Calculated properties

aqueous species SbCl(OH)₅⁻, octahedral coordination, spin singlet by B3LYP-D4/C-PCM with no outer waters => length of the Sb–Cl bond 2.509 angstrom, shortest antimony–hydroxide bond length 1.995 angstrom, longest Sb–OH bond length 2.019 angstrom